Simulation summary

PBE+D3(BJ) run on trigonal MoVS2Te2 in P3m1, No. 156 finished: density of states within about 0.4 eV of the Fermi level = 0.344 states/eV per atom, spin polarisation near the Fermi level = -25.09 %, largest spin moment on one atom = 0.601 μB
PBE run on tetragonal Ni8Ag2Cu2SnSb3 in I4/mmm, No. 139 finished: density of states within about 0.4 eV of the Fermi level = 0.542 states/eV per atom
optB86b-vdW run on orthorhombic lead ruthenium oxide PbRu3O8 in Cmmm, No. 65, neutral O vacancy (next to 1 O, 1 Pb and 2 Ru), cell size N_atoms = 24 finished: density of states within about 0.4 eV of the Fermi level = 0.679 states/eV per atom
PBE run on cubic Ta (tantalum metal) in Im-3m, No. 229, Hf substitutional, x_Hf = 6.25% finished: density of states within about 0.4 eV of the Fermi level = 1.352 states/eV per atom